H-passivated Si₀.₅Ge₀.₅(001)-(2×1) strained to the Si lattice constant (−2.0%), reaction Ge2H6(g) + H* → GeH3* + GeH4(g) (exchange with a surface group; the molecule's Ge atom gives one of its own H atoms to the leaving group, and takes the surface's) at a surface Si atom, surface cell area 2.36 nm²
functional: RPBE//r2SCAN+rVV10
remark: not checked against measurements; a lower path may exist; one random arrangement of the alloy
activation barrier relative to the adsorbed state: 1.43 eV
relative energy of the transition state (zero = separated reactants): 1.81 eV
activation energy of the reverse reaction starting from the adsorbed products: 1.66 eV
energetic span δE, max(Ej − Ei) with state j after state i, desorption included: 1.81 eV

SiOCH, modeled as methylated amorphous SiO₂ with 2.8 Si-CH₃ and 1.4 OH per nm², reaction O-H* + AlMe2(OiPr) → O-AlMe(OiPr)* + CH4 (AlMe2(OiPr) = isopropoxodimethylaluminium), 1.45 nm² surface unit cell
functional: ωB97M-V//r2SCAN+rVV10
remark: r2SCAN+rVV10 missed its lab check on barriers; one patch of a glass that a learned potential made; the slab may have a lower form
activation energy from the adsorbed state: 0.94 eV
ΔETS (vs. separated reactants): -0.64 eV

F-Si(100) surface (2×1, 1 F on each dimer atom), etch step (*Si)2(*SiF)SiF + H2O(g) → (*Si)2(*SiF)Si(OH) + HF(g) (H2O replacing F), 1.18 nm² supercell
functional: RPBE//r2SCAN+rVV10
remark: r2SCAN+rVV10 missed its lab check on barriers
activation barrier relative to the adsorbed reactants: 1.12 eV
transition state energy ETS referenced to the free reactants: 1.06 eV
reverse barrier height measured from the adsorbed product state: 0.82 eV

AlN(0001) with three NH₂ and one NH₃ per four surface Al atoms, reaction N-H* + MoO2Br2 → N-MoOBr2(OH)*, 1.00 nm² surface unit cell
functional: optB88-vdW//r2SCAN+rVV10
remark: r2SCAN+rVV10 missed its lab check on barriers; a lower path may exist; a proton moves first, over the path's highest saddle; includes a surface proton's move; other bonds change too; the polar slab has an unscreened field
activation energy from the adsorbed state: 0.19 eV

4H-polytype SiC, (0001) surface with bilayer steps, remaining dangling bonds terminated by H, reaction CH3* + H* → CH2* + H2(g) (elimination from an adsorbed fragment; the group's H leaves with the other site's H, and its C atom bonds to that site) at an atom of a step's edge and a top atom bonded to it (C-CH3 and Si-H), surface cell area 2.62 nm²
functional: RPBE//r2SCAN+rVV10
remark: not checked against measurements
E_act: 3.37 eV
activation energy of the reverse reaction starting from the adsorbed products: 1.33 eV

bare W(110), reaction C6H6N* + NH3 → aniline + NH2* at a full inhibitor layer of aniline (bound by aniline → C6H6N* + ½ H2; 2.0 per nm²), 1.48 nm² cell
functional: optB88-vdW//r2SCAN+rVV10
remark: r2SCAN+rVV10 missed its lab check on layers' densities and losses; a higher saddle may lie on the way; the reference surface relaxed to a lower form
activation energy from the adsorbed state: 0.64 eV
ΔETS (vs. separated reactants): -0.06 eV

Ge(001)-(2×1):H, reaction PH3(g) + H* → PH2* + H2(g) (exchange with a surface group; the two bonds swap partners) at a surface Ge atom, surface cell area 2.56 nm²
functional: ωB97M-V//r2SCAN+rVV10 with a CCSD(T) cluster correction
remark: not checked against measurements
activation barrier relative to the adsorbed state: 2.57 eV
relative energy of the transition state (zero = separated reactants): 2.27 eV
activation energy of the reverse reaction starting from the adsorbed products: 2.60 eV
energetic span δE, max(Ej − Ei) with state j after state i, desorption included: 2.57 eV

clean InN(11-20), reaction Be (adatom) + In (top layer) → Be (top layer) + In (adatom) (an adatom's exchange into the top layer), 1.40 nm² cell
functional: rev-vdW-DF2//r2SCAN+rVV10
remark: not checked against measurements
E_act: 0.37 eV
reverse barrier relative to an intermediate state: 2.76 eV
overall reaction barrier, maximum energy rise from any state to a subsequent state: 0.43 eV

a-WO₃ surface (4.1 OH nm⁻²) representing the native oxide of tungsten, reaction O-H* + HfCp2Cl2 → O-Hf(C5H5)Cl2* + CpH (HfCp2Cl2 = dichlorobis(cyclopentadienyl)hafnium), 1.46 nm² surface unit cell
functional: optB88-vdW//r2SCAN+rVV10
remark: r2SCAN+rVV10 missed its lab check on barriers; a lower path may exist; one patch of a glass that a learned potential made
activation energy from the adsorbed state: 1.27 eV
ΔETS (vs. separated reactants): 0.10 eV

bare TiN(100) surface, reaction Ru(EtCp)2 → C14H17Ru* + H* (by C-H scission, on the surface's metal atoms; Ru(EtCp)2 = bis(ethylcyclopentadienyl)ruthenium) at a full inhibitor layer of butylamine (bound by BuNH2 → C4H10N* + ½ H2; 5.6 per nm²), 1.78 nm² surface unit cell
functional: r2SCAN+rVV10
remark: not checked against measurements; a higher saddle may lie on the way; from a constrained structure, not a true saddle; its electronic state is in doubt; other bonds change too
activation energy from the adsorbed state: 2.81 eV

a-Si₃N₄ slab terminated by NH₂ (4.3 nm⁻²) and NH (4.3 nm⁻²), reaction CH3O3S* + H2 → MeSO3H + H* at a full inhibitor layer of methanesulfonic acid (bound by MeSO3H + NH2* → CH3SO3* + NH3; 3.4 per nm²), 1.16 nm² surface unit cell
functional: optB88-vdW//r2SCAN+rVV10
remark: r2SCAN+rVV10 missed its lab check on layers' densities and losses; its edge-sharing tetrahedra may be unusually reactive; one patch of a glass that a learned potential made; the slab has a lower form
activation energy from the adsorbed state: 2.24 eV
ΔETS (vs. separated reactants): 2.14 eV
energy change of reaction from isolated reactants to adsorbed products: 0.95 eV
reaction energy between isolated reactants and isolated products: 1.71 eV
desorption energy of the gaseous by-product: 0.76 eV

(111) surface of aluminum carrying 0.9 F per nm² on the terrace, etch step *AlF + *F → AlF2(g) (the Al is an adatom, and takes F from the terrace), surface unit cell of 1.10 nm²
functional: RPBE//r2SCAN+rVV10
remark: not checked against measurements; the saddle may be that of another motion
barrier height measured from the initial state of the reaction path: 0.05 eV
Ea,rev (from the adsorbed products): 0.47 eV

fluorinated monoclinic ZrO2(-111), with 18.0 F per nm², etch step HBr(g) → Br (on 1 Zr) + H (on 1 O) (HBr splitting its H-Br bond, starting over Zr and O), 1.33 nm² supercell
functional: HSE06-D3(BJ)//r2SCAN+rVV10
remark: not checked against measurements; a lower path may exist; a surface atom is also pulled from its site; the surface is metastable, as it has a lower form
activation barrier relative to the adsorbed reactants: 1.58 eV
transition state energy ETS referenced to the free reactants: 1.18 eV
back-reaction barrier: 0.38 eV
effective barrier (largest energy rise from an earlier to a later state along the pathway): 1.58 eV

otherwise H-terminated Si(001)-(2×1), reaction Si2H6(g) → SiH3* + SiH3* (dissociative adsorption; SiH3 goes to the P atom and SiH3 to the Si atom) at the two atoms of one dimer (bare Si and bare P), surface cell area 2.36 nm²
functional: HSE06-D3(BJ)//r2SCAN+rVV10 with a CCSD(T) cluster correction
remark: r2SCAN+rVV10 missed its lab check on barriers
activation barrier relative to the adsorbed state: 0.73 eV
relative energy of the transition state (zero = separated reactants): 0.20 eV
overall reaction barrier, maximum energy rise from any state to a subsequent state: 0.73 eV

(0001) surface of rhenium carrying 1.0 Cl per nm² on the terrace, etch step *ReCl + *Cl → ReCl2(g) (the Re is an adatom, and takes Cl from the terrace), surface unit cell of 1.05 nm²
functional: RPBE//r2SCAN+rVV10
remark: not checked against measurements; a higher saddle may lie on the way
E_act: 0.80 eV
Ea,rev (from the adsorbed products): 0.49 eV

adsorbate-free anatase TiO₂(001), etch step CHF3(g) → CF2 (near the surface, with no covalent bond to it) + F (on 1 Ti) + H (on 1 O) (CHF3 breaking its C-F bond), surface unit cell of 1.28 nm²
functional: HSE06-D3(BJ)//r2SCAN+rVV10
remark: not checked against measurements; a higher saddle may lie on the way; the saddle covers only a later part of the step
activation barrier relative to the adsorbed state: 0.71 eV
apparent activation barrier relative to the separated reactants: 0.16 eV
overall activation energy, taken as the largest climb from any state to a later one: 0.71 eV

F-covered monoclinic HfO₂(1̄11), 18.3 F atoms/nm², ligand transfer F* + AlCl(CH3)2 → Cl* + AlF(CH3)2, which hands Cl to a top Hf atom (originally bonded to 5 F and 3 O; already with 2 Cl in place of as many F; already 2.8 Å from its original site), surface unit cell of 1.31 nm²
functional: r2SCAN+rVV10
remark: this method missed its lab check on barriers; no saddle was found; the barrier from the intact adsorbed state is unknown; the starting surface has a lower form; the surface is metastable, as it has a lower form
barrier height measured from the initial state of the reaction path: 0.00 eV
highest overall barrier between any state and a later state, with the desorption step counted: 1.69 eV